{"formula": "Rh2O3(II)-type indium sesquioxide", "case": "(010) facet, 8.3 Å thick", "observed": "bulk In2O3 (Ia-3): band gap 2.6 eV", "xc": "HSE06@PBE", "theoretical Eg (direct) [eV]": 1.646}
{"formula": "Sr2NbSbO7", "sg": "Cm", "xc": "GGA-PBEsol", "remark": "doubtful", "electron effective mass m* [m₀]": 0.74}
{"formula": "Cr5Al", "sg": "Cmmm", "xc": "optB86b-vdW", "remark": "doubtful: it includes the strain energy of another functional's geometry", "ΔEf [eV/atom]": 0.02}
{"formula": "TiGaAl", "sg": "I41/amd", "xc": "DFT-LDA", "incompressibility [GPa]": 123}
{"formula": "TaWCo9Cu", "sg": "R3m", "case": "Zr_Ta defect, 1 out of 4", "xc": "r2SCAN+rVV10", "remark": "doubtful: it includes the strain energy of another functional's geometry", "ΔE_sub [eV]": 0.19}
{"formula": "CeOsSi3", "sg": "I4mm", "case": "(100) surface, 10.4 Å film", "xc": "r2SCAN meta-GGA", "E_surf [J/m^2]": 1.58}
{"formula": "YCoGa", "sg": "P31m", "case": "Al_Ga defect, 1 out of 9", "xc": "HSE06 hybrid DFT", "remark": "doubtful: the cells may differ in a second way, such as a distortion that only some of them made, so their differences needn't come from the stated change", "ΔE_sub [eV]": -0.33}
{"formula": "MnTi3C2As2", "sg": "P3m1", "case": "B_C defect (next to 3 Mn and 3 Ti), 1 out of 8", "xc": "HSE06 hybrid DFT", "mean density of states in a window of roughly ±0.4 eV centred on EF [states/eV per atom]": 0.337, "spin polarisation in the vicinity of the Fermi level [%]": -20.78, "total magnetic moment per cell [μ_B]": 9.177, "maximum local spin moment [μ_B]": 3.117}
{"formula": "LaO3", "sg": "Cmcm", "case": "(001) facet, 10.4 Å thick", "xc": "HSE06 hybrid DFT", "remark": "doubtful: the cell's symmetry or starting geometry may have kept it from a lower structure", "E_vac − EF [eV]": 5.30}
{"formula": "Pb3SnTeSSe2", "sg": "C2/m", "xc": "GGA-PBEsol", "remark": "doubtful: the cell and its end members may not have kept one structure", "ΔE_mix vs. R-3m Pb3SnS2Se2 and R-3m Pb3SnTe2Se2 [meV atom⁻¹]": 24.05}
{"formula": "sulfuric anhydride", "sg": "P21/c", "case": "Sb_S defect, 1 out of 8", "xc": "LAK", "total magnetic moment per cell [μ_B]": 1, "maximum local spin moment [μ_B]": 0.760}
{"formula": "Ta3Al2", "sg": "P4/mbm", "xc": "HSE06 hybrid DFT", "remark": "doubtful: it includes the strain energy of another functional's geometry", "ΔEf [eV/atom]": -0.33}
{"formula": "AuCoS2", "sg": "P63/mmc", "case": "Pb_Co defect, 1 out of 8", "xc": "HSE06 hybrid DFT", "ΔE_sub [eV]": 3.49}
{"formula": "SrIr2CuGa4", "sg": "R-3m", "case": "(11-20) facet, 4.2 Å thick", "xc": "r2SCAN meta-GGA", "E_vac − EF [eV]": 3.19}
{"formula": "L12 TiRh3", "case": "(111) facet, 8.8 Å thick", "xc": "HSE06 hybrid DFT", "remark": "doubtful: it includes the strain energy of another functional's geometry", "E_surf [J/m^2]": 2.34}
{"formula": "HBiSe2O6", "sg": "Cc", "case": "atomically thin sheet, 1 ML", "xc": "HSE06+D3", "remark": "doubtful", "ionization potential [eV]": 6.99}